Q: What does HISS give for a RhGaO4(100) slab (I41md, no. 109) (9.5-Å-thick slab) (remark: doubtful: it includes the strain energy of another functional's geometry)?
A: The surface energy σ is 1.36 J m⁻².

Q: What does vdW-DF3-opt1 give for Hf4SbAs2P (P-6m2, no. 187) (remark: doubtful: it includes the strain energy of another functional's geometry)?
A: The heat of formation is -0.97 eV per atom.

Q: What does HSE06 give for a BaWN3(110) slab (C2/m, no. 12) (14.9-Å-thick slab)?
A: The ionization potential is 2.96 eV.

Q: What does LDA give for K3NaCu2As2 (Pm, no. 6)?
A: The theoretical maximum gap around the Fermi energy is 0.814 eV and the theoretical HOMO-LUMO gap is 0.814 eV.

Task: estimate the HSE06 result for Ta substituting for W (site 1 of 2) in W4MoC5 (P-6m2) (1 in 16).
Answer: density of states within about 0.4 eV of the Fermi energy 0.143 states/eV per atom

Q: What does r2SCAN give for a chromium dopant on a manganese site (Cr_Mn) in Ca3Mn2O7 (Cmc21, no. 36) (1-in-8 replacement) (remark: not the ground state)?
A: The cell parameter a is 19.30 angstrom, the b-axis length is 5.245 angstrom, the lattice parameter c is 5.257 angstrom, the mean dopant-site bond length (CN = 6) is 1.904 angstrom and the volume change per atom is 0.225 %.

Q: What does PBEsol give for a bismuth dopant on a germanium site (Bi_Ge) (next to 2 Ge and 2 Sn) in SnGe (Cm, no. 8) (1-in-18 replacement)?
A: The density of states within about 0.4 eV of the Fermi energy is 0.157 states/eV per atom.

Task: estimate the r2SCAN result for the (100) surface of Cd4HgO5 (C2/m) (9.6 Å film).
Answer: electron work function 4.97 eV

Task: estimate the LDA result for a (100) surface slab of MgZrSb (~11 Å thick, indexed on the ordered crystal's axes).
Answer: electron work function 4.11 eV

Task: estimate the SevenNet-0+D3(BJ) (machine-learned potential) result for Ti3Ni4Bi4 (I-42m, no. 121).
Answer: bulk modulus K 123 GPa

Task: estimate the WC result for a neutral Te vacancy (next to 3 Ba and 3 Sn) in Ba2SnTe3 (P-3m1) (24-atom cell) (remark: doubtful).
Answer: theoretical maximum gap around the Fermi energy 0.639 eV

Q: What does r2SCAN give for ScTaO4 (Cmmm)?
A: The atomic volume is 11.9 Å³ per atom.

Q: What does PBEsol give for a zirconium dopant on a tantalum site (Zr_Ta) in TaVAl6 (P4/mmm, no. 123) (1-in-4 replacement)?
A: The ΔE_sub is -0.53 eV.

Task: estimate the HSE06 result for a selenium dopant on a bromine site (Se_Br) in Cs2LiIrBr6 (P-3m1, no. 164) (1-in-18 replacement).
Answer: theoretical maximum gap around the Fermi energy 1.384 eV, theoretical HOMO-LUMO gap 1.384 eV, net spin magnetic moment per cell 1 Bohr magnetons and largest on-site spin moment 0.447 Bohr magnetons

Q: What does DD-r2SCANH give for BeLa3CrS7 (P63, no. 173) (remark: not the ground state)?
A: The theoretical maximum gap around the Fermi energy is 2.096 eV, the theoretical HOMO-LUMO gap is 2.096 eV and the largest on-site spin moment is 3.055 Bohr magnetons.

Q: What does HSE06 give for a neutral missing selenium atom (v_Se) in a sheet of Hf2TaSe6 (36-atom simulation cell) (remark: doubtful: the average over energy may be far from the value at the Fermi level itself, and can even change the other way)?
A: The density of states within about 0.4 eV of the Fermi energy is 0.348 states/eV per atom.

Task: estimate the OFR2 result for a gallium dopant on a boron site (Ga_B) (6-fold site) in Nb7Ru6B8 (P6/m, no. 175) (1-in-16 replacement).
Answer: density of states within about 0.4 eV of the Fermi energy 0.441 states/eV per atom

Task: estimate the LDA result for ZrVN2 (P3m1, no. 156).
Answer: heat of formation -1.94 eV per atom

Task: estimate the HSE06 result for the (100) surface of Cs2TlVSe4 (I-42m) (4.2 Å film).
Answer: surface energy σ 0.17 J m⁻²

Q: What does HSE06 give for YRhH6 (R-3m)?
A: The theoretical maximum gap around the Fermi energy is 1.912 eV and the theoretical HOMO-LUMO gap is 1.912 eV.

Q: What does SOGGA give for Hf2CSb (R-3m, no. 166)?
A: The density of states within about 0.2 eV of the Fermi energy is 0.516 states/eV per atom and the Fermi-surface average of vF is 5.205 10⁵ m/s.

Q: What does HISS give for a (10-11) surface slab of Ta5Nb2Ni6 (~8 Å thick, indexed on the ordered crystal's axes)?
A: The electron work function is 4.34 eV.

Task: estimate the vdW-DF3-opt1 result for Pb4SnSSe4 (C2/m) (remark: doubtful: the gap is so narrow that the bands may be crossed or inverted).
Answer: theoretical smallest valence-to-conduction band gap at the same k-point 0.150 eV

Q: What does EV93 give for a tungsten dopant on a strontium site (W_Sr) in antiferrodistortive SrTiO3 (1-in-8 replacement) (remark: doubtful: differences from other cells or methods may come from unequal k-meshes, smearings or other settings)?
A: The largest on-site spin moment is 2.045 Bohr magnetons.

Q: What does GAM give for the (100) surface of CsTiSeS2 (P-1) (16.1 Å film)?
A: The ionization potential is 4.85 eV.

Task: estimate the LDA result for Mo3NiB3 (Cmcm, no. 63).
Answer: density of states within about 0.4 eV of the Fermi energy 0.394 states/eV per atom

Task: estimate the PET-OMat-S (machine-learned potential) result for Mg5In4Al (P4/mmm, no. 123).
Answer: bulk modulus K 40 GPa

Q: What does SevenNet-l3i5 (machine-learned potential) give for the (110) surface of Cs2Al2P2S (C2/m) (11.2 Å film)?
A: The surface energy σ is 0.29 J m⁻².

Q: What does vdW-DF3-opt1 give for a LaNiCu2(11-20) slab (R3m, no. 160) (6.2-Å-thick slab)?
A: The electron work function is 3.63 eV.

Q: What does PBEsol give for Hf3VN4 (Pm-3m, no. 221) (remark: not the ground state)?
A: The νH is 0.244, the vL (polycrystal) is 6.342 km s⁻¹, the shear sound speed (polycrystalline) is 3.689 km s⁻¹ and the θD from the mean sound velocity is 549.5 K.

Q: What does PBEsol0 give for a neutral oxygen interstitial (O_i) in InAl5P2Sb4 (P1, no. 1) (36-atom simulation cell)?
A: The theoretical maximum gap around the Fermi energy is 1.894 eV and the theoretical HOMO-LUMO gap is 1.894 eV.

Q: What does HSE06+D3 give for a 2D sheet of Sr2ZnO2I2 (I4/mmm, no. 139) (1 monolayer)?
A: The theoretical smallest valence-to-conduction band gap at the same k-point is 4.232 eV.